Simulation summary

Ti6WIr5 (space group Cmmm), neutral Ir vacancy (site 3 of 3), 36-atom cell / HSE06 / electronic DOS in a window of about ±0.4 eV centered on the Fermi energy 0.456 states/eV per atom
tetragonal Fe4HfGe6 (space group I-42m) / LDA (remark: doubtful: it includes the strain energy of another functional's geometry) / E_f -0.41 eV atom⁻¹
rhombohedral Co2La2Si (space group R-3m), cobalt-site manganese, substituted fraction x = 1/14 / r2SCAN+rVV10 / electronic DOS in a window of about ±0.4 eV centered on the Fermi energy 0.878 states/eV per atom / spin polarization near EF -10.98 % / M_tot per cell 10.59 μ_B / maximum spin magnetic moment on a single atom 3.095 μ_B
6H-Ta2Ba4O9 (space group P63/m), barium-site bismuth (site 3 of 3), substituted fraction x = 1/8 / SCAN / M_tot per cell 1 μ_B / maximum spin magnetic moment on a single atom 0.401 μ_B
Sr-hardystonite (ZnSr2Si2O7), zinc-site antimony, substituted fraction x = 1/4 / r2SCAN+D3(BJ)-ATM / calculated HOMO-LUMO energy gap ΔEHL 1.344 eV
tetragonal AlFeLa2O6 (space group I4/m) / PBEsol+SOC (remark: not the ground state) / maximum spin magnetic moment on a single atom 3.948 μ_B / maximum absolute site-resolved orbital moment m_orb 0.020 μ_B
hexagonal Ni3ZrGe2 (space group P63/mmc), neutral nickel vacancy (7-fold site), 36-site supercell, all Δμ = 0 relative to the elemental phases / r2SCAN+rVV10 / defect formation energy 0.85 eV
rhombohedral NiRuTa2Si2 (space group R3m), neutral ruthenium vacancy, periodic cell with 24 atoms / HSE06 / calculated largest spacing between adjacent energy levels near the Fermi level 0.518 eV / calculated HOMO-LUMO energy gap ΔEHL 0.000 eV
Co4Ag5Cu3 (space group P3m1), Fe substituting for Cu (site 3 of 3), 16.7% Fe / r2SCAN+rVV10 / electronic DOS in a window of about ±0.4 eV centered on the Fermi energy 0.568 states/eV per atom / spin polarization near EF -53.48 % / M_tot per cell 18.51 μ_B / maximum spin magnetic moment on a single atom 3.068 μ_B
hexagonal AlB2 (space group P6/mmm), (11-20)-oriented surface, 9.0 Å slab / r2SCAN / electron work function 4.87 eV
trigonal Ir2CaBa3O9 (space group P-3m1) / r2SCAN+rVV10 / electronic DOS in a window of about ±0.4 eV centered on the Fermi energy 0.258 states/eV per atom / spin polarization near EF -53.57 % / maximum spin magnetic moment on a single atom 0.941 μ_B
monoclinic Ni4Pt3Co2Fe3 (space group Pm), neutral platinum vacancy (next to 3 Co, 4 Fe, 1 Ni and 4 Pt), 24-site supercell, all Δμ = 0 relative to the elemental phases / r2SCAN (remark: doubtful: it includes the strain energy of another functional's geometry) / defect formation energy 1.55 eV